Simulation summary

| compound | symmetry | case | functional | result |
|---|---|---|---|---|
| triclinic ScIn₂₄Al₇N₃₂ | P1 | - | r2SCANh | net magnetization 0.00 μ_B/atom |
| monoclinic Sr₂Rh₂Si | C2/c | neutral Sr vacancy, strontium chemical potential at its upper limit | r2SCAN | ΔE_f 2.14 eV |
| monoclinic aluminium fluoride | C2/m | - | r2SCAN | net magnetization 0.00 μ_B/atom |
| orthorhombic ordered Mg₀.₂₅Zn₀.₇₅Se | Pmn2₁ | - | r2SCAN+rVV10 | weighted surface energy of the Wulff shape 0.58 J m⁻²; percentage area of the main crystallographic form in the equilibrium habit 27 %; equilibrium crystal shape (ECS) flatness 1.04; energy of formation for a particle 5 nanometres in size -0.859 eV/atom |
| K2NiF4-type rubidium tetrafluorozincate | - | - | HSE06 | net magnetization 0.00 μ_B/atom |
| L21 YAg₂In | - | - | r2SCAN | compression modulus 85 GPa |
| trigonal cesium hexafluorohafnate | P-3m1 | - | r2SCAN | volumetric mass density 5.27 g/cm³; decomposition energy (negative if stable) -43 meV per atom; cohesive energy (E_coh) 5.16 eV/atom |
| cubic La₃Co₄Si₄ | I-43m | - | r2SCAN | shear modulus 65 GPa; modulus of elasticity in tension 161 GPa |
| Cu8Sn | I4/mmm | - | PBEsol | volumetric mass density 9.32 g/cm³; decomposition energy (negative if stable) 30 meV per atom; DOS(E_F) 0.30 per eV per atom |
| monoclinic Rb₂Tl₂PbO₆ | C2/m | - | r2SCAN | net magnetization 0.00 μ_B/atom |
| orthorhombic NaC₃ON₃ | Pbca | - | r2SCAN+rVV10 | net magnetization 0.00 μ_B/atom |
| orthorhombic Ga₂SiSe | Pna2₁ | - | r2SCAN | shear modulus 38 GPa; modulus of elasticity in tension 94 GPa |